DFT results

Crystal & Space group & System & Functional & Remark & Defect formation energy [eV] \\
\hline
Sn$_{2}$TiS$_{4}$Se$_{2}$ & P3m1 & neutral V$_{\mathrm{Se}}$ (next to 3 Ti), 36-atom supercell, elemental reference states & rev-vdW-DF2 & - & 2.1 \\
WMoSSe3 & P3m1 & neutral Mo-on-W antisite, 24-atom cell, from the pure elements & LDA & doubtful: it includes the strain energy of another functional's geometry & -0.4 \\
MoNbS$_{2}$Se$_{2}$ & P$\bar{6}$m2 & neutral S$_{\mathrm{Se}}$, 24-atom supercell, elemental reference states & rev-vdW-DF2 & - & -0.5 \\
D03 AlCu$_{3}$ & - & neutral V$_{\mathrm{Al}}$, 32-atom simulation cell, Al-rich chemical potentials & SevenNet-l3i5 (machine-learned potential) & - & 2.0 \\
cubic strontium titanate & Pm$\bar{3}$m & neutral V$_{\mathrm{Sr}}$, 40-atom supercell, elemental reference states & PBE & doubtful: it includes the strain energy of another functional's geometry & 8.2 \\
Zr3CN2 & P-3m1 & neutral Zr vacancy (site 3 of 3), 36-atom cell, from the pure elements & PBEsol & - & 4.0 \\
Al$_{4}$W & P1 & neutral V$_{\mathrm{Al}}$ (site 1 of 7), 30-atom simulation cell, W-rich chemical potentials & SCAN & doubtful: it includes the strain energy of another functional's geometry & 3.1 \\
ordered InTe$_{0.25}$Se$_{0.5}$S$_{0.25}$ & R3m & neutral V$_{\mathrm{Te}}$, 32-atom supercell, elemental reference states & PBE+D3 & doubtful: it includes the strain energy of another functional's geometry & 1.4 \\
MgCl2 & P42/mnm & neutral Cl vacancy, under -1% of biaxial strain in the (001) plane, 24-atom cell, Mg-rich & PW91 & doubtful: it includes the strain energy of another functional's geometry & 1.8 \\
PdPtSi & Amm2 & neutral Pd$_{\mathrm{Pt}}$ (4-fold site), 36-atom supercell, elemental reference states & SevenNet-l3i5 (machine-learned potential) & - & 0.1 \\
L12 Ni$_{3}$Pt & Pm$\bar{3}$m & neutral C$_{\mathrm{i}}$, 32-atom simulation cell, Ni-rich chemical potentials & MACE-MPA-0 (machine-learned potential) & - & 0.6 \\
ordered W$_{0.75}$Mo$_{0.25}$S$_{2}$ & Pmm2 & neutral S$_{\mathrm{W}}$ (site 1 of 3), 24-atom supercell, elemental reference states & PBE & doubtful: it includes the strain energy of another functional's geometry & 6.1 \\
NbW$_{2}$VS$_{8}$ & Pmm2 & neutral v$_{\mathrm{S}}$ (site 4 of 4), 24-atom supercell, elemental reference states & PBE & doubtful: it includes the strain energy of another functional's geometry & 1.6 \\
chalcopyrite zinc germanium phosphide & - & neutral V$_{\mathrm{P}}$, 32-atom supercell, elemental reference states & BLYP & doubtful: it includes the strain energy of another functional's geometry & 1.5 \\
A15 GaMo$_{3}$ & - & neutral V$_{\mathrm{Mo}}$, 32-atom simulation cell, Ga-rich chemical potentials & LAK & doubtful: it includes the strain energy of another functional's geometry & 2.7 \\
rutile germanium dioxide & P4$_{2}$/mnm & neutral V$_{\mathrm{O}}$, 24-atom simulation cell, Ge-rich chemical potentials & PBE & - & 1.9 \\